Si(110), with one H on each top Si atom, etch step (*Si)(*SiH)2SiH + NH3(g) → (*Si)(*SiH)SiH(NH2) + *SiH2 (NH3 breaking the Si-Si chain bond), 1.25 nm² cell by HSE06-D3(BJ)//r2SCAN+rVV10 with a ωB97M-V cluster correction (remark: not checked against measurements) → initial-state adsorption energy Ead (negative for binding) -0.17 eV, energy of the product state with respect to the non-interacting reactants 0.50 eV
α-cristobalite SiO2(101) with 4.9 single Si-OH groups per nm², reaction O-HfCl3* + tBuOH → O-HfCl2(OtBu)* + HCl (co-reactant's ligand exchange; following O-H* + HfCl4 → O-HfCl3* + HCl; the grafted Hf is bonded to one O and one OH of the surface), 1.63 nm² surface cell by HSE06-D3(BJ)//r2SCAN+rVV10 (remark: not checked against measurements) → pre-reaction adsorption energy, negative when bound -1.12 eV, reaction energy ΔE, separated reactants → separated products 0.10 eV, E_rxn at the most stable site found (separated products vs. separated reactants) -0.11 eV, reaction energy from separated reactants to adsorbed products, before desorption -0.31 eV, product desorption energy 0.41 eV